DFT results

* ordered Mg<sub>0.75</sub>Cd<sub>0.25</sub>Te (space group P-43m, no. 215), Li at the Mg position, ordered alloy: r2SCAN+rVV10 Bader charge on Li for defect charge state q = +1 0.87 e, Bader charge on Li for defect charge state q = -1 0.87 e